## trigonal chromium thiochloride (P3m1, No. 156), atomically thin sheet, number of layers: 1
HLE17 results
highest spin magnetic moment among all atomic sites: 3.423 μ_B

## SrFeO2Cl (C2/m)
DFT-r2SCAN results
remark: not the ground state
highest spin magnetic moment among all atomic sites: 3.922 μ_B

## rhombohedral CrCsSe2(11-20) slab (R-3m, No. 166), 5.8 Å thick film
HISS results
highest spin magnetic moment among all atomic sites: 3.501 μ_B

## tetragonal CoCeSb2(100) slab (P4/nmm, No. 129), 4.3 Å thick film
DFT-PBEsol results
highest spin magnetic moment among all atomic sites: 0.000 μ_B

## triclinic AgV2O6(100) slab (P-1, No. 2), 10.4 Å thick film
PBEsol+U results
highest spin magnetic moment among all atomic sites: 0.396 μ_B

## monoclinic Ga3Co4Hf2(110) slab (C2/m, No. 12), 11.1 Å thick film
DFT-r2SCAN results
remark: doubtful
highest spin magnetic moment among all atomic sites: 1.430 μ_B

## tetragonal strontium cobalt tungstate(100) slab (I4/m, No. 87), 11.0 Å thick film
r2SCAN+rVV10 results
remark: not the ground state
highest spin magnetic moment among all atomic sites: 2.547 μ_B

## trigonal PtMnBaO6 (P312, No. 149)
DFT-HSE06 results
highest spin magnetic moment among all atomic sites: 2.668 μ_B

## monoclinic Mn3Ni2O8 (C2/m, No. 12)
N12 results
highest spin magnetic moment among all atomic sites: 2.551 μ_B

## monoclinic ordered Mg0.2Cd0.8S (Cm, No. 8), phosphorus at the sulfur position (site 2 of 5), site fraction 1/15
GAM results
highest spin magnetic moment among all atomic sites: 0.305 μ_B

## L12 Pd3Mn(111) slab (Pm-3m, No. 221), 4.4 Å thick film
PBEsol+SOC results
highest spin magnetic moment among all atomic sites: 3.998 μ_B
max. abs. orbital moment on a single atom: 0.015 μ_B

## rhombohedral chromic chloride, atomically thin sheet, 2L
DFT (LDA) results
highest spin magnetic moment among all atomic sites: 2.693 μ_B
magnetocrystalline anisotropy per atom (positive favours an easy axis over an easy plane): 0.008 meV per atom
magnetocrystalline anisotropy energy per unit film area (positive for an easy axis): 0.065 mJ/m²
atomic orbital magnetic moment (most magnetic element): -0.028 μ_B

## rhombohedral PtNiO3(11-20) slab (R-3, No. 148), 5.1 Å thick film
DFT-HSE06 results
remark: not the ground state
highest spin magnetic moment among all atomic sites: 1.638 μ_B

## orthorhombic MnCuCs2I2Cl4 (Fmmm, No. 69)
DFT-HSE06 results
highest spin magnetic moment among all atomic sites: 4.418 μ_B

## MgCoF5 (C2/c)
DFT (LDA) results
remark: not the ground state
highest spin magnetic moment among all atomic sites: 3.146 μ_B

## PaCl4 (I41/amd), (001) surface, 9.4 Å film
DFT-r2SCAN results
highest spin magnetic moment among all atomic sites: 1.072 μ_B

## trigonal vanadium trichloride (P-31m, No. 162)
optB86b-vdW+U results
highest spin magnetic moment among all atomic sites: 1.928 μ_B

## tetragonal MoNbF6 (P4/mmm, No. 123)
DFT-PBEsol results
highest spin magnetic moment among all atomic sites: 2.210 μ_B

## trigonal InCr2Cl6(11-20) slab (P-31m, No. 162), 12.4 Å thick film
DFT (LDA) results
highest spin magnetic moment among all atomic sites: 3.923 μ_B

## trigonal Nd2CN2O2 (P-3m1, No. 164)
DFT-PBEsol results
highest spin magnetic moment among all atomic sites: 2.876 μ_B

## rhombohedral CrNaSe2(11-20) slab (R3m, No. 160), 7.4 Å thick film
rMS-RPBEl results
highest spin magnetic moment among all atomic sites: 3.171 μ_B

## cubic barium zirconium oxide, silicon at the oxygen position, 8.33% Si doping
DFT-r2SCAN results
remark: doubtful
highest spin magnetic moment among all atomic sites: 0.806 μ_B

## tetragonal GdRbTe4(100) slab (P4/nbm, No. 125), 10.1 Å thick film
PBEsol+SOC results
highest spin magnetic moment among all atomic sites: 6.731 μ_B
max. abs. orbital moment on a single atom: 0.108 μ_B

## tetragonal gadolinium orthoniobate(001) slab, 8.3 Å thick film
DFT-r2SCAN results
highest spin magnetic moment among all atomic sites: 6.752 μ_B

## tetragonal Fe2MnF8(110) slab (I-42m, No. 121), 10.0 Å thick film
DFT-r2SCAN results
remark: not the ground state; doubtful: the result may have an error that comes from the set-up or the analysis
highest spin magnetic moment among all atomic sites: 4.461 μ_B

## trigonal VLiRb2Br6 (P-3m1, No. 164)
DFT-HSE06 results
highest spin magnetic moment among all atomic sites: 1.931 μ_B

## rhombohedral NiBa3O4 (R-3c, No. 167)
vdW-DF2 results
highest spin magnetic moment among all atomic sites: 1.241 μ_B

## KOsF6 (R-3), (11-20) surface, 11.3 Å film
vdW-DF-C09 results
highest spin magnetic moment among all atomic sites: 1.960 μ_B

## rhombohedral Sr2SbBr (R-3m, No. 166), neutral antimony vacancy, 28 atoms/cell
TASK results
highest spin magnetic moment among all atomic sites: 0.018 μ_B

## CaMg5P4 (P-3m1), neutral P vacancy (next to 7 Mg), 40-atom cell
DFT-PBEsol results
highest spin magnetic moment among all atomic sites: 0.023 μ_B

## monoclinic ErNaCl4(001) slab (P2/c, No. 13), 10.2 Å thick film
PBEsol+SOC results
highest spin magnetic moment among all atomic sites: 2.675 μ_B
max. abs. orbital moment on a single atom: 3.352 μ_B

## hexagonal rubidium nickel tribromide(11-20) slab (P63/mmc, No. 194), 7.2 Å thick film
DFT-PBEsol results
remark: not the ground state
highest spin magnetic moment among all atomic sites: 1.369 μ_B